We ran r2SCAN on tetragonal Sr2Pt4Ga3Bi (space group P-4m2) and found that its absorption of a small sphere in water (400 to 700 nm) is 27 μm²/μm³ and its absorption of a small sphere in water (700 to 1350 nm) is 4.5 μm²/μm³.
When HfZrAg4 (space group P4/mmm) is calculated with r2SCAN (remark: elastically unstable), the density is 10.4 g/cm³.
When tetragonal CsRbCa2Bi2 (space group P4mm) is calculated with r2SCAN+rVV10 shifted to the HSE06 gap, the refractive index at long wavelengths is 2.61, the electronic permittivity is 6.80, the refractive index at 589 nm is 3.28, the birefringence at long wavelengths is 0.018, the birefringence at 589 nm is 0.156 and the onset of direct absorption at 1 per μm is 1.75 eV.
We ran r2SCAN on Hf6SnSb2 (space group P-62m) and found that its states at the Fermi level per eV per atom of its element (Hf 5d) is 0.37, its states at the Fermi level per eV per atom of its element (Sn 5s) is 0.006, its states at the Fermi level per eV per atom of its element (Sn 5p) is 0.039, its states at the Fermi level per eV per atom of its element (Sb 5s) is 0.003 and its states at the Fermi level per eV per atom of its element (Sb 5p) is 0.047.
When monoclinic TlAg2CaCl8 (space group P2/m) is calculated with r2SCAN+rVV10, the electron density of states mass is 6.9 m_e, the effective density of conduction states at 300 K is 4.5e+20 per cm³, the distance to the next conduction band of its spin is 1.04 eV, the hole mass is 3.0 m_e, the hole density of states mass is 6.3 m_e and the effective density of valence states at 300 K is 4e+20 per cm³.
We ran r2SCAN+rVV10 on CaLa2Te3 (space group Immm) and found that its interband ε2 (3 eV) is 2.1 and its interband ε2 (5 eV) is 8.7.
When orthorhombic CaNi4Ga (space group Cmmm) is calculated with r2SCAN, the states at the Fermi level is 0.66 per eV per atom.
We ran r2SCAN on AgZnGa2 (space group C2/c) and found that its field gradient Vzz (Ga) is -8.39 ×10²¹ V/m², its field gradient's asymmetry (Ga) is 0.35, its quadrupole coupling size (Ga) is 34.7 MHz and its highest NQR line (Ga) is 17.7 MHz.
We ran r2SCAN+rVV10 on C14H26MgO20S2 (space group P-1) and found that its volume is 9.4 Å³ per atom.
When rhombohedral hafnium tin carbide (space group R3m) is calculated with r2SCAN, the electrons per atom (filled shells, C 2p) is 3.3 and the band centre from the Fermi level (filled shells, C 2p) is -3.87 eV.
We ran r2SCAN+rVV10 on hexagonal Nb3TeI7 (space group P63mc) and found that its hole mass (in the ab plane) is 10 m_e and its hole mass (along c) is 5.8 m_e.
When triclinic Rb2LiNbS4 (space group P-1) is calculated with r2SCAN+rVV10, the electron mass (at 2° from [1−11]) is 1.9 m_e, the electron mass (at 12° from [111]) is 2.9 m_e and the electron mass (at 25° from [10−1]) is 3.9 m_e.